Computed values

* the 180° domain wall on (11-20) in wurtzite AgI, the armchair inversion boundary, at -3% biaxial strain across the polar axis: r2SCAN+rVV10 d_mean(Ag) inside a domain 2.808 angstrom, average length of the bonds formed by Ag at the domain boundary 2.844 angstrom, avg. Ag bond length, DW migration TS 2.860 angstrom